Computed values

PBEsol on HSE06 geometries predicts that the complex formed by a Cu-for-Zn substitution and a Li-for-Zn substitution (Cu_Zn–Li_Zn) in zincite (zinc oxide) (charge 0, spin 1, about Cs symmetry, nucleus: Zn with 4 O at 1.95 to 2.04 Å, 3.23 Å from the atom with the most spin, mean of 2 alike) has a ⁶⁷Zn quadrupolar coupling constant C_Q of 10.4 MHz and a site spin magnetisation (Voronoi-cell integration) of 0.010 electrons.